Crystal  Symmetry  System  Theory  Calculated bandgap energy [eV]  expt.
LaY$_5$O$_9$  Cm, #8  +1.6% biaxial (001) strain at constant perpendicular cell length  DFT (LDA)  3.72  -
In6As5Sb  Pm  +1.5% shear strain between [010] and [100]  WC  0.00  -
Co$_2$NiIn  I4/mmm, #139  -  DFT (LDA)  0.00  -
Pb$_2$HfSnO$_6$  P4/mmm, #123  P = 2.5 GPa  DFT (r2SCAN)  2.86  -
SrMg$_2$N$_2$  P$\bar{3}$m1, #164  under biaxial strain of -2.4% in the (0001) plane  GW (G0W0@PBE)  2.66  -
Sr4ZrTi3O12  Pmmm  -  r2SCAN0  4.56  -
Si  Ia$\bar{3}$, #206  P = 3 GPa  SCC-DFTB (tight binding)  0.00  Si (BC8, Ia-3) at ambient pressure: band gap = 0.03 eV (direct)
Ge6SeTe5  Cm  -  GW (G0W0@PBE)  0.59  -
anatase-type SnO$_2$  -  -  SCAN  1.85  SnO2 (rutile, P42/mnm): band gap = 3.7 eV (0 K)
ordered In$_{0.75}$Ga$_{0.25}$Se  I$\bar{4}$2m, #121  -  DFT-PBE  0.00  -
Li$_4$AsH  I4$_1$/a, #88  uniaxial strain ∥ [001]: -1.5%  HSE06@PBE  1.55  -
orthorhombic La$_2$TiO$_5$  -  under biaxial strain of -1% in the (010) plane  DFT (r2SCAN)  3.88  -